DFT results

1. MgCa2BaSi2O8 (No. 147): HSE06 formation energy -3.10 eV/atom
2. Cr4MgS8 (No. 216): r2SCAN modulus of rigidity 22 GPa, E 59 GPa
3. SnCd3Ba2 (No. 69): r2SCAN calculated band gap 0.00 eV
4. Zr4GeTe5 (No. 12): r²SCAN+rVV10 magnetic moment 0.00 Bohr magnetons per atom
5. SnGa2Te (No. 122): r²SCAN+rVV10 lattice thermal conductivity along the most conductive direction at 300 K (BTE, r2SCAN) 9.71 W/m·K, isotope effect P = κ_pure/κ_nat − 1 on the lattice thermal conductivity at 300 K in vdW-corrected r2SCAN 1.76 %
6. Sc3GeS2 (No. 71): PBEsol formation energy -1.66 eV/atom
7. IrBa2O5 (No. 62): r2SCAN volume per atom 15.1 A^3/atom
8. Hg2MgSe3 (No. 44), (010)-oriented surface: r2SCAN γ_surf 0.20 J/m²
9. GdScO3 (P63cm): HSE06 calculated band gap 4.82 eV
10. W2Si (No. 70): optB86b-vdW magnetic moment 0.00 Bohr magnetons per atom
11. TaThN3 (No. 62): r2SCAN B0 257 GPa
12. orthorhombic Mo3In2O12: r²SCAN with the gap of HSE06, with independent particles k (film, λ = 193 nm) 1.04, film RI at 193 nm 2.53
13. HgCu2O2 (No. 96): r2SCAN crystal density 8.71 g/cc, formation energy ΔEcp relative to the most competing phases 169 meV/atom, atomisation energy per atom 3.23 eV/atom
14. CuS2Br6 (P-1), (11-1) surface: r²SCAN+rVV10 workfunction 5.99 eV
15. Sc2CI2 (R-3m): r²SCAN+D4 formation energy -1.10 eV/atom
16. Zr2CoSe4 (No. 12): r2SCAN crystal density 6.23 g/cc, formation energy ΔEcp relative to the most competing phases 86 meV/atom, atomisation energy per atom 5.01 eV/atom, total DOS at the Fermi energy 0.36 per eV per atom